1. ScFe4P2 (space group P42/mnm), (001) surface, 7.0 Å film: MACE-MPA-0 (machine-learned potential) surface energy per unit area 2.03 J/m^2
2. (110)-oriented Hf<sub>2</sub>MnIn surface (space group P4/mmm, #123), slab thickness = 4.4 Å: r2SCAN meta-GGA surface energy per unit area 1.72 J/m^2
3. (010)-oriented SrAuSbTe<sub>3</sub> surface (space group P2<sub>1</sub>/m, #11), slab thickness = 6.6 Å: r2SCAN meta-GGA surface energy per unit area 0.36 J/m^2
4. (110)-oriented AuAgSb surface (space group F-43m, #216), slab thickness = 4.5 Å: optB86b-vdW (remark: doubtful: it includes the strain energy of another functional's geometry) surface energy per unit area 0.81 J/m^2
5. (110)-oriented SrMg<sub>2</sub>Y surface (space group P4/mmm, #123), slab thickness = 13.9 Å: optB88-vdW (remark: doubtful: it includes the strain energy of another functional's geometry) surface energy per unit area 0.89 J/m^2
6. (110)-oriented Ca<sub>4</sub>AgCuN<sub>2</sub> surface (space group Amm2, #38), slab thickness = 4.3 Å: r2SCAN+SOC (remark: doubtful: it includes the strain energy of another functional's geometry) surface energy per unit area 1.31 J/m^2
7. (100)-oriented V<sub>5</sub>Sn surface (space group Cmmm, #65), slab thickness = 8.7 Å: r2SCAN meta-GGA surface energy per unit area 2.29 J/m^2
8. (10-11)-oriented CaMg<sub>3</sub> surface (space group P6<sub>3</sub>/mmc, #194), slab thickness = 11.8 Å: HISS (remark: doubtful: it includes the strain energy of another functional's geometry) surface energy per unit area 0.67 J/m^2